Calculated properties

crystal  space group  case  method  remark  result
Pd3SmB  Pm-3m, no. 221  -  PBEsol+SOC  -  net moment 1.11 μB per atom
Zn4HgCd3S8  R3m, no. 160  -  Stillinger-Weber (force field)  -  shear modulus (Hill average) 35.21 GPa; Young's modulus (Hill average) 92.20 GPa; elastic constant C11 136.7 GPa; elastic constant C12 55.14 GPa; elastic constant C13 52.29 GPa; elastic constant C33 132.3 GPa
Ga8Ni3CoBa4  Cm, no. 8  -  GGA-PBEsol  -  density of states within about 0.4 eV of the Fermi level 0.634 states/eV per atom
RhSrNaF6  P312, no. 149  +1.6% biaxial strain in the (0001) plane  GGA-PBEsol  -  volume 15.2 Å³ per atom
Rb2AgAuCl5F  Fmm2  on the lattice of Cs2AgAuCl5F  BEEF-vdW  -  calculated band gap 1.17 eV
L10 VIr  P4/mmm  -  BLYP  -  density of states within about 0.2 eV of the Fermi level 1.190 states/eV per atom; mean Fermi velocity 4.129 10⁵ m/s; shear modulus (Hill average) 98.84 GPa; Young's modulus (Hill average) 261.2 GPa; elastic constant C11 413.4 GPa; elastic constant C12 116.7 GPa
As2Se3  C2/m  -2% uniaxial strain along [010]  HSE06+D3  -  longest distance from Se to its first shell of neighbours 2.873 Å; mean transverse strain 0.770 %
L12 TiPd3  Pm-3m  -1.2% uniaxial strain along [111]  EAM (force field)  -  energy relative to the unstrained cell 1.045 meV/atom; uniaxial stress, positive in tension -1.786 GPa
GaNBr  C2/m, no. 12  -  MVS  -  mean electron mass 0.56 electron masses
HfPo  P6_3/mmc, no. 194  -  TM  -  density of states within about 0.2 eV of the Fermi level 0.409 states/eV per atom; mean Fermi velocity 2.381 10⁵ m/s
MoLuN2  R-3m, no. 166  -  r²SCAN  -  density 10.90 g/cm³; mean distance to the nearest neighbour 2.229 Å; lattice constant a 3.175 Å; lattice constant c 15.65 Å; mean distance from the Lu site to its 6 nearest neighbours 2.294 Å
COTe  R3m, no. 160  -  HSE06+D3  -  density 2.851 g/cm³; mean distance to the nearest neighbour 1.413 Å; lattice constant a 7.054 Å; lattice constant c 6.309 Å; mean distance from the Te site to its first shell of neighbours 1.926 Å
Rh3Cr  Pm-3m, no. 221  -  r²SCAN  doubtful  volume 13.8 Å³ per atom
ZrNaPO5  C2/c, no. 15  +3.6% biaxial strain in the (001) plane  mBJ  doubtful  extinction coefficient at 193 nm 1.289
ScYLi2Se4  P2/m, no. 10  -  HSE  -  calculated smallest direct gap 2.149 eV
SnCd2GeP4  Fmm2, no. 42  -  HSE  doubtful: it includes the strain energy of another functional's geometry  energy relative to the I-4 order 47.31 meV/atom
AuCu5Co4Hf6  Amm2, no. 38  at 12 GPa  r2SCAN+SOC  -  calculated band gap 0.00 eV
PtNi3Ca8  Pm, no. 6  -0.8% uniaxial strain along [001]  HSE  -  density of states within about 0.4 eV of the Fermi level 0.474 states/eV per atom
CuScGaTe4  P222  -  GGA-PBEsol  -  density of states within about 0.2 eV of the Fermi level 0.586 states/eV per atom
Ni2NpGe2  P4/mmm, no. 123  +0.5% uniaxial strain along [001]  GGA-PBEsol  doubtful: the reference from which the result counts may be unsound  energy relative to the unstrained cell -2.117 meV/atom
pyrolusite (MnO2)  -  -  MS2  -  net moment 0.00 μB per atom
AlHf7C2N2  Pmm2, no. 25  at 4 GPa  r²SCAN  -  density of states within about 0.4 eV of the Fermi level 0.440 states/eV per atom
C7BrF4N  Pna21  at 1 GPa  LDA  -  mean electron mass 2.45 electron masses
BiLiOSe  P4/nmm, no. 129  -  SevenNet-l3i5 (machine-learned potential)  -  elastic constant C44 17.04 GPa; Poisson's ratio (Hill average) 0.345; longitudinal speed of sound in a polycrystal 3.800 km/s; transverse speed of sound in a polycrystal 1.848 km/s; elastic Debye temperature 235.5 K
Ir8Re  I4/mmm, no. 139  -  PET-OMat-S (machine-learned potential)  -  volume 14.6 Å³ per atom
TiAl3-type Pd3V  -  -  GGA-PBEsol  -  density of states within about 0.2 eV of the Fermi level 0.835 states/eV per atom; mean Fermi velocity 2.907 10⁵ m/s; spin polarisation near the Fermi level 21.11 %; largest spin moment on one atom 0.348 μB
Ga3Te2Se2  C2/m  -  r²SCAN  -  elastic Debye temperature 218.3 K
ferrocene (C10H10Fe)  P2_1/c, no. 14  at 2 GPa  HSE06+D3  -  longest distance from Fe to its first shell of neighbours 2.042 Å; change in volume -12.30 %
CBr2Se4  Pna2_1, no. 33  -0.75% uniaxial strain along [010]  HSE06+D3  -  calculated band gap 2.47 eV
SrMnSO6  P312  -  GGA-PBEsol  without LO-TO splitting  top optical phonon 756 cm⁻¹
RhPd3  Pmmn  -  PBEsol+DMFT  -  largest lasting moment of a d shell in the paramagnet 0.524 μB; largest instantaneous moment of a d shell 1.350 μB; mass enhancement of the quasiparticles 1.393
Ru2NiAl  Fm-3m  -1% biaxial strain in the (001) plane  revTPSS  -  density of states within about 0.2 eV of the Fermi level 1.121 states/eV per atom; mean Fermi velocity 2.751 10⁵ m/s